Calculated properties

At the DFT (r2SCAN) level, wollastonite (CaSiO3) (P-1) shows a κph,a (600 K, r2SCAN BTE) of 2.43 W/mK, a BTE-calculated b-direction phonon thermal conductivity κph at 600 K in r2SCAN of 3.52 W/mK, a c-axis κ_lat at 600 K from first-principles Boltzmann transport (r²SCAN) of 2.16 W/mK, a Λ50 at 600 K (phonon BTE, r2SCAN) of 14.6 nm, a direction-averaged phonon thermal conductivity of the isotopically pure crystal at 600 K from the Boltzmann transport equation with r2SCAN of 2.70 W/mK and a four-phonon (4ph) share of scattering among the phonons responsible for heat transport at 600 K from the Peierls–Boltzmann equation in r2SCAN of 16.0 %.